Simulation summary

* uncovered (111) face of copper, surface Cu atom (bonded to 9 Cu, and to 2 Co of the adsorbate; level with the adsorbate-free surface's top heavy atom) beside the adsorbed product of the step CCTBA → CO* + C11H10Co2O5* (CCTBA dissociates at its Co-C bond), surface coverage 1.14 nm⁻²: PBEsol ΔSCF on r2SCAN+rVV10 geometries (remark: its lab check passed, but had no case like this; the product may have lower forms) E_B(Cu 2p3/2) (E_F = 0, calibrated to one experimental line) 932.65 eV, Cu 2p3/2 binding energy shift relative to the substrate peak -0.16 eV